DFT results

crystal	space group	system	method	remark	CBM depth below vacuum [eV]
CdI4Pb	C2/m	freestanding sheet, number of layers: 2	SCAN+rVV10	-	3.86
LuVO4	-	(001) film, about 8 Å thick (on the ordered crystal's own axes), with S for the outermost O	GGA-PBEsol	-	5.62
ordered HfS1.5Te0.5	C2/m	freestanding sheet, number of layers: 2	r²SCAN+D3(BJ)	-	4.94
Ga4AlN3P2	C2	(100) surface, 15.4 Å film	HISS	-	4.56
CrCu2S4	I-42m	freestanding sheet, number of layers: 3	HSE	-	4.80
At3In	C2/m	freestanding sheet, number of layers: 2	r²SCAN+D3(BJ)	-	4.54
Al2B4N5P	R3	freestanding sheet, number of layers: 2	r²SCAN+D3(BJ)	doubtful	4.22
B2NP	P-4m2	(100) surface, 7.2 Å thick	HSE	-	4.44